First-principles data

r²SCAN gives Cr on Si's site in diamond cubic Si (Fd-3m) (in its lowest form at each charge) a lowest principal value of the elastic dipole tensor for q = -1, EF = E_VBM (positive = expansive) of -1.3 eV, an intermediate principal value of the force dipole tensor (elastic dipole, positive for dilation of the crystal) in the -1 charge state, EF at the valence band top of -0.5 eV and a P1 in the -1 charge state for EF = Ev (elastic dipole principal values ordered P1 ≥ P2 ≥ P3, positive for dilatation of the crystal) of 7.5 eV.
r²SCAN predicts that the Hf_Al–O_N pair in wurtzite aluminium nitride (most stable configuration of each charge state) (remark: not checked against measurements) has a lowest principal value of the elastic dipole tensor for q = -1, EF = E_VBM (positive = expansive) of 9.0 eV, an intermediate principal value of the force dipole tensor (elastic dipole, positive for dilation of the crystal) in the -1 charge state, EF at the valence band top of 21.3 eV and a P1 in the -1 charge state for EF = Ev (elastic dipole principal values ordered P1 ≥ P2 ≥ P3, positive for dilatation of the crystal) of 21.5 eV.
r²SCAN gives the Ti_Zr defect in monoclinic zirconium(IV) oxide (most stable configuration of each charge state) (remark: the supercell may bias an open shell's anisotropy; not checked against measurements) a lowest principal value of the elastic dipole tensor for q = -2, EF = E_VBM (positive = expansive) of -2.1 eV, an intermediate principal value of the force dipole tensor (elastic dipole, positive for dilation of the crystal) in the -2 charge state, EF at the valence band top of -1.1 eV and a P1 in the -2 charge state for EF = Ev (elastic dipole principal values ordered P1 ≥ P2 ≥ P3, positive for dilatation of the crystal) of 7.6 eV.
r²SCAN predicts that the Si_i defect in ferroelectric orthorhombic hafnium(IV) oxide (lowest-energy structure on the migration pathway) (remark: a rival form or path lies close; not checked against measurements) has a lowest principal value of the elastic dipole tensor for q = +4, EF = E_VBM (positive = expansive) of 9.7 eV, an intermediate principal value of the force dipole tensor (elastic dipole, positive for dilation of the crystal) in the +4 charge state, EF at the valence band top of 19.3 eV and a P1 in the +4 charge state for EF = Ev (elastic dipole principal values ordered P1 ≥ P2 ≥ P3, positive for dilatation of the crystal) of 44.9 eV.
DD-r²SCAN predicts that the O_C–P_Si pair in 4H-carborundum (most stable configuration of each charge state) (remark: not checked against measurements) has a lowest principal value of the elastic dipole tensor for q = +2, EF = E_VBM (positive = expansive) of -12.9 eV, an intermediate principal value of the force dipole tensor (elastic dipole, positive for dilation of the crystal) in the +2 charge state, EF at the valence band top of -2.9 eV and a P1 in the +2 charge state for EF = Ev (elastic dipole principal values ordered P1 ≥ P2 ≥ P3, positive for dilatation of the crystal) of 14.4 eV.
r²SCAN gives B on Si's site next to interstitial H in HfSiO4 (I41/amd) (in its lowest form at each charge) (remark: the pair may not be bound; not checked against measurements) a lowest principal value of the elastic dipole tensor for q = -2, EF = E_VBM (positive = expansive) of 0.5 eV, an intermediate principal value of the force dipole tensor (elastic dipole, positive for dilation of the crystal) in the -2 charge state, EF at the valence band top of 3.3 eV and a P1 in the -2 charge state for EF = Ev (elastic dipole principal values ordered P1 ≥ P2 ≥ P3, positive for dilatation of the crystal) of 12.2 eV.
r²SCAN gives the O_N–Si_N pair in beta-trisilicon tetranitride (most stable configuration of each charge state) (remark: not checked against measurements) a lowest principal value of the elastic dipole tensor for q = -2, EF = E_VBM (positive = expansive) of 19.3 eV, an intermediate principal value of the force dipole tensor (elastic dipole, positive for dilation of the crystal) in the -2 charge state, EF at the valence band top of 27.3 eV and a P1 in the -2 charge state for EF = Ev (elastic dipole principal values ordered P1 ≥ P2 ≥ P3, positive for dilatation of the crystal) of 34.0 eV.
DD-r²SCAN gives the Co_Si defect in orthorhombic disilicon dinitride oxide (Cmc21) (most stable configuration of each charge state) (remark: the supercell may bias an open shell's anisotropy; not checked against measurements) a lowest principal value of the elastic dipole tensor for q = -1, EF = E_VBM (positive = expansive) of 5.6 eV, an intermediate principal value of the force dipole tensor (elastic dipole, positive for dilation of the crystal) in the -1 charge state, EF at the valence band top of 10.5 eV and a P1 in the -1 charge state for EF = Ev (elastic dipole principal values ordered P1 ≥ P2 ≥ P3, positive for dilatation of the crystal) of 13.4 eV.